DFT results

Within r²SCAN, Ta3Li2N5 (C2/m) is found to have a Ta 5d PDOS per atom integrated over occupied states of 2.9, a centre of gravity of the occupied Ta 5d states with respect to the Fermi energy of -5.19 eV, a N 2p PDOS per atom integrated over occupied states of 4.3 and a centre of gravity of the occupied N 2p states with respect to the Fermi energy of -4.95 eV.

La2Zn3 (Fdd2) was studied in r²SCAN, where its lightness in the CIE L*a*b* color space equals 85, its color coordinate a* equals -2, its b* equals 4 and its chroma C* equals 4.

Within r²SCAN+rVV10, Cs3Te2S (P-62m) is found to have a hole effective mass mh* in the (001) plane of 22 m₀ and a mh* (∥ c) of 0.77 m₀.

Within r²SCAN, Hf4FeS8 (C2/m) is found to have a modulus of the Fe atomic spin moment with SO coupling of 2.99 μB.

Within r²SCAN, TiZr2HfN (P4/mmm) is found to have a Zr NQCC (absolute value) of 52.8 MHz, a highest nuclear quadrupole resonance frequency of zirconium of 15.8 MHz, a principal EFG component Vzz at the Ti site of 0.60 ×10²¹ V/m², a Ti-site field-gradient asymmetry parameter of 0.00, a Ti NQCC (absolute value) of 3.61 MHz and a highest nuclear quadrupole resonance frequency of titanium of 0.774 MHz.

Within HSE, Fr2LiCmI6 (Fm-3m) is found to have a computed Eg of 4.05 eV.

Within r²SCAN, AlScLa2O6 (P21/c) is found to have a La 5d PDOS per atom integrated over occupied states of 1.1, a band center ε_5d − E_VBM of occupied La states of -2.30 eV, a La 4f PDOS per atom integrated over occupied states of 0.2, a band center ε_4f − E_VBM of occupied La states of -1.41 eV, a Sc 3d PDOS per atom integrated over occupied states of 1.2 and a band center ε_3d − E_VBM of occupied Sc states of -2.37 eV.

Within r²SCAN, Cu2WO5 (C2/m) is found to have a K0 of 65 GPa.

Within r²SCAN, ScW2Mo8 (C2/m) is found to have a stiffness coefficient c44 of 92.0 GPa, a stiffness coefficient c55 of 103 GPa, a stiffness coefficient c66 of 95.6 GPa, a stiffness coefficient c15 of -16.8 GPa, a stiffness coefficient c25 of -2.4 GPa and a stiffness coefficient c35 of 15.0 GPa.

Pd7InSb2As2 (I4/mmm) was studied in r²SCAN, where its plasma frequency equals 4.50 eV, its Fermi velocity vF (rms) equals 6.68 ×10⁵ m/s, its interconnect figure of merit ρλ equals 17.6 ×10⁻¹⁶ Ω m², its lowest plasma frequency ωp equals 2.22 eV, its maximum plasma frequency equals 5.28 eV and its ρλ along the most favorable axis equals 13.1 ×10⁻¹⁶ Ω m².

Within r²SCAN+rVV10, Tc2MgO8 (P-3m1) is found to have a distance to the convex hull of 0.0 meV/atom, a cohesive energy of 5.27 eV/atom and a D_calc of 3.45 g/cm3.

PtIrNiTi (Pmmm) was studied in r²SCAN, where its first-neighbor distance r(Ni–Pt) equals 2.64 Å and its first-neighbor distance r(Ti–Ir) equals 2.64 Å.